First-principles data

compound, symmetry, theory, result
Y₃Nb₃Ru₁₀B₄, Amm2, r2SCAN meta-GGA, resistivity times mean free path along worst axis 24.0 ×10⁻¹⁶ Ω m²
SrFe₄Al₈, I4/mmm, r2SCAN meta-GGA, resistivity times mean free path along worst axis 20.2 ×10⁻¹⁶ Ω m²; spin polarisation of current 12 %
Zr₅SbP₂, I4/mcm, r2SCAN meta-GGA, resistivity times mean free path along worst axis 35.6 ×10⁻¹⁶ Ω m²
Pd2Cu2Au7, Immm, r2SCAN meta-GGA, resistivity times mean free path along worst axis 15.2 ×10⁻¹⁶ Ω m²
ScCu4Ga2, R-3m, r2SCAN meta-GGA, resistivity times mean free path along worst axis 13.5 ×10⁻¹⁶ Ω m²
ScCo₄Sn₂Ge₄, I4̄2m, r2SCAN meta-GGA, resistivity times mean free path along worst axis 34.1 ×10⁻¹⁶ Ω m²
NbFePt6, P4/mmm, r2SCAN meta-GGA, resistivity times mean free path along worst axis 28.4 ×10⁻¹⁶ Ω m²
Cr₂O₃F, Imma, r2SCAN+U, resistivity times mean free path along worst axis 51.3 ×10⁻¹⁶ Ω m²; spin polarisation of current 100 %
La4IrSn, P21/m, r2SCAN meta-GGA, resistivity times mean free path along worst axis 54.2 ×10⁻¹⁶ Ω m²
LaMg₂PtGe, I4mm, r2SCAN meta-GGA, resistivity times mean free path along worst axis 18.0 ×10⁻¹⁶ Ω m²
Tm₃Fe₄Ge₄, Immm, r2SCAN meta-GGA, resistivity times mean free path along worst axis 46.0 ×10⁻¹⁶ Ω m²
Pd2PtTe6, C2/m, r2SCAN+rVV10, resistivity times mean free path along worst axis 33.8 ×10⁻¹⁶ Ω m²
Sc₄PtAu₃, Pmm2, r2SCAN meta-GGA, resistivity times mean free path along worst axis 18.1 ×10⁻¹⁶ Ω m²
L10 MnPd, P4/mmm, r2SCAN meta-GGA, resistivity times mean free path along worst axis 50.2 ×10⁻¹⁶ Ω m²
CrFeIr₆, P4/mmm, r2SCAN meta-GGA, resistivity times mean free path along worst axis 8.58 ×10⁻¹⁶ Ω m²; spin polarisation of current -16 %
Hf₃Zr₄, P6₃/m, r2SCAN meta-GGA, resistivity times mean free path along worst axis 19.7 ×10⁻¹⁶ Ω m²